Computed values

formula & system & functional & remark & result \\
\hline
CH$_{4}$ adsorbed on amorphous Si$_{3}$N$_{4}$ with 4.3 NH$_{2}$ and 4.3 NH per nm² & associative (non-dissociative) adsorption at 0.86 nm⁻² & rev-vdW-DF2//r²SCAN+rVV10 & not checked against measurements; one small patch, and a learned potential made the glass; the surface is metastable, as it has a lower form & adsorption energy E$_{ads}$ (negative = exothermic) -0.18 eV \\
RuO$_{4}$/a-SiO$_{2}$ with 4.1 surface OH groups per nm² & associative (non-dissociative) adsorption at 0.69 nm⁻² & RPA+rSE@PBEsol//r²SCAN+rVV10 & not checked against measurements; one small patch, and a learned potential made the glass; the surface is metastable, as it has a lower form & adsorption energy E$_{ads}$ (negative = exothermic) -0.61 eV \\
atomic Cl adsorbed on fluorinated bixbyite In2O3(111), with 10.1 F per nm² & coverage 0.56 per nm² & RPBE-D3//r²SCAN+rVV10 & not checked against measurements; distant slab atoms move, so it may depend on the cell's size; one of several forms of this termination & adsorption energy E$_{ads}$ (negative = exothermic) -0.52 eV; energy of adsorption from half an isolated Cl$_{2}$ molecule 0.78 eV \\
MeOH adsorbed on a free monolayer of h-BN & associative (non-dissociative) adsorption at 0.74 nm⁻² & r²SCAN+rVV10 & not checked against measurements & adsorption energy E$_{ads}$ (negative = exothermic) -0.22 eV \\
SiF$_{2}$ on Ir(111) & - & RPBE//rev-vdW-DF2 & the same calculation in rev-vdW-DF2 missed its lab check & E$_{ads}$ (negative if bound) -2.64 eV; reaction energy to form it from the gases HF, SiH$_{4}$ and H$_{2}$ -3.52 eV \\
GaEt3 adsorbed on chlorinated monoclinic HfO2(-111), with 2.3 terminal Cl and 6.9 bridging Cl per nm² & associative (non-dissociative) adsorption at 0.76 nm⁻² & r²SCAN+rVV10 & not checked against measurements & adsorption energy E$_{ads}$ (negative = exothermic) -0.72 eV \\
PH3 adsorbed on Si(111), with one CH3 on each top Si atom & coverage 0.87 per nm², intact & r²SCAN+rVV10 & not checked against measurements & adsorption energy E$_{ads}$ (negative = exothermic) -0.14 eV \\
hexafluoroacetylacetone (enol) adsorbed on bare α-MoO3(010) & associative (non-dissociative) adsorption at 0.77 nm⁻² & ωB97M-V//r²SCAN+rVV10 & not checked against measurements & adsorption energy E$_{ads}$ (negative = exothermic) -0.46 eV \\
CH2CNH adsorbed on Cu(111) & - & RPBE//rev-vdW-DF2 & the same calculation in rev-vdW-DF2 missed its lab check & E$_{ads}$ (negative if bound) 0.24 eV; reaction energy to form it from the gases CH$_{4}$, NH$_{3}$ and H$_{2}$ 4.67 eV \\
MoO$_{2}$ on Si-terminated tetragonal MoSi$_{2}$(112) with 16.9 preadsorbed Si atoms/nm² & slab area 1.24 × 10⁻¹⁴ cm² per cell & RPBE//rev-vdW-DF2 & the same calculation in rev-vdW-DF2 missed its lab check on clean surfaces; the surface itself rearranges; the layer rearranges into a lower form than its reference; the layer has a lower arrangement that the search missed & E$_{ads}$ (negative if bound) -4.76 eV; change in adsorbate binding energy from the clean surface (positive = weakened, negative = strengthened) 0.25 eV \\
NiCp(NO) adsorbed on Al/Ni-terminated NiAl(110) & - & r²SCAN+rVV10//rev-vdW-DF2 & the same calculation in rev-vdW-DF2 missed its lab check & E$_{ads}$ (negative if bound) -2.50 eV; formation energy E$_{f}$ with respect to solid nickel and gaseous CH$_{4}$, NH$_{3}$, H$_{2}$O and H$_{2}$ 7.89 eV \\
HNMe2 adsorbed on Ge(100)-(2×1), with one H on each dimer atom & associative (non-dissociative) adsorption at 0.78 nm⁻² & ωB97M-V//r²SCAN+rVV10 & not checked against measurements & adsorption energy E$_{ads}$ (negative = exothermic) -0.36 eV \\
MoCl$_{5}$ on the fully Si–OH terminated 4H-SiC(0001) surface & associative (non-dissociative) adsorption at 1.02 nm⁻² & RPBE-D3//r²SCAN+rVV10 & not checked against measurements; the gap nearly closes, so it's sensitive to the cell and method; an idealized termination & adsorption energy E$_{ads}$ (negative = exothermic) -0.44 eV \\
TaCl$_{5}$/a-Al$_{2}$O$_{3}$ with 7.2 surface OH groups per nm² & associative (non-dissociative) adsorption at 0.90 nm⁻² & rev-vdW-DF2//r²SCAN+rVV10 & not checked against measurements; one small patch, and a learned potential made the glass; the surface is metastable, as it has a lower form; a bond of the surface opens & adsorption energy E$_{ads}$ (negative = exothermic) -1.80 eV \\
Cl(ads) on bare Mo(110), atomic adsorption & coverage of 0.89 nm⁻² & rev-vdW-DF2 & the same calculation in r2SCAN+rVV10 missed its lab check & adsorption energy E$_{ads}$ (negative = exothermic) -4.43 eV; energy of adsorption from half an isolated Cl$_{2}$ molecule -3.01 eV \\
hexafluorobutadiene adsorbed on bare TiN(100) & associative (non-dissociative) adsorption at 0.86 nm⁻² & r²SCAN+rVV10 & this method missed its lab check; partly dissociated, with a bond stretched by over 18%; at best metastable, as a reacted form is lower in r2SCAN+rVV10 & adsorption energy E$_{ads}$ (negative = exothermic) -2.57 eV \\